Task: estimate the LAK on r²SCAN geometries result for a Zn atom (neighbours O at 1.91, 1.99, 2.09 and 2.26 Å; H at 1.81 Å; nearest metal Zn at 2.81 Å; 1.81 Å from the defect) at an O vacancy holding one H (charge +1; as H on metal; the missing O was bonded to 2 In, 1 Ga and 1 Zn; nearest metals In at 2.1 Å, Zn at 2.2 Å, Ga at 2.2 Å, In at 2.8 Å and Ga at 3.3 Å) in a-InGaZnO4 obtained at a quenching rate of 3 K ps⁻¹ (remark: such values missed their lab check; a learned potential made the glass; includes a lasting rearrangement of the glass).
Answer: quadrupole coupling C_Q of ⁶⁷Zn 22.7 MHz and field-gradient asymmetry η 0.54